Computed values

bare Ru(0001) surface, reaction HfCp(NMe2)3 → Hf(C5H5)(NMe2)2* + NMe2* (HfCp(NMe2)3 = (cyclopentadienyl)tris(dimethylamido)hafnium) at a full inhibitor layer of hexafluoroacetylacetone (enol) (bound by Hhfac → C5HO2F6* + ½ H2; 2.5 per nm²), 1.57 nm² slab cell, gas phase at 10 Pa
functional: transition-state theory on rev-vdW-DF2//r²SCAN+rVV10
remark: not checked against measurements; from a constrained structure, not a true saddle; the final products' energy is unknown; the inhibitors move aside, over an unknown barrier; with estimated vibrations
base-10 logarithm of the per-site net rate in s⁻¹ at 150 °C, assuming no competing reactions: -32.8
base-10 logarithm of the per-site net rate in s⁻¹ at 250 °C, assuming no competing reactions: -27.8
base-10 logarithm of the per-site net rate in s⁻¹ at 350 °C, assuming no competing reactions: -24.5